Computed values

Compound	System	Theory	Remark	Lower bound on the orders of magnitude by which uptake is faster on Mo(110) than on AlN at 250 °C	Lower bound on the orders of magnitude by which uptake is faster on Mo(110) than on AlN at 400 °C	Lower bound on the orders of magnitude by which uptake is faster on Mo(110) than on AlN at 550 °C	Upper limit of log10(R_Mo(110)/R_AlN) for uptake at 250 °C	Upper limit of log10(R_Mo(110)/R_AlN) for uptake at 400 °C	Upper limit of log10(R_Mo(110)/R_AlN) for uptake at 550 °C
bare Mo(110) versus AlN(0001), with NH2 on three in four of the top Al atoms and NH3 on the rest	initial uptake of MoO2Cl2 after the inhibitor butanal (100 Pa; a layer with a one-molecule gap in each cell wherever it stays), precursor at 10 Pa	transition-state theory on rev-vdW-DF2//r2SCAN+rVV10 (no better than guessing on published processes)	this method missed its lab check on sticking probabilities; first steps on ideal surfaces, not a film's selectivity; the limits are for a further step that takes 1 s or no time; this approach missed its lab check on selectivity; uptake on AlN is rough; uptake on Mo(110) is rough	3.9	4.3	2.7	7.1	6.8	6.6